Crystal & System & Method & Remark & BE w.r.t. interstitial H at 8.3 Å into Si (BE > 0 if bound, E$_{F}$ = E$_{VBM}$ of Si) [eV] & Energy required to move the bound H to an interstitial site 8.3 Å into the Si when the Fermi level lies at mid-gap of Si [eV] & Binding energy relative to interstitial H at a depth of 8.3 Å in the Si (positive if bound) with the Fermi level at the Si conduction band minimum [eV] \\
\hline
N at the Si site with added H near the SiO$_{2}$/Si(001) interface, interface structure 3 & 3.9 Å deep in Si, measured from interface 1 & DFT (r2SCAN) & one site in one model; not checked against measurements & 2.00 & 2.38 & 2.01 \\